Zn_3 cluster on Si(100)-(2×1) with H on both dimer atoms, one apiece, lowest-lying isomer found, unreacted with the support by r2SCAN+rVV10 (remark: this method missed its lab check) => binding energy per atom against isolated adatoms (positive if bound) 0.19 eV, energy to detach one atom as an isolated adatom 0.35 eV, energy per atom relative to the bulk metal 1.22 eV, binding energy per atom against free atoms (positive if bound) 0.47 eV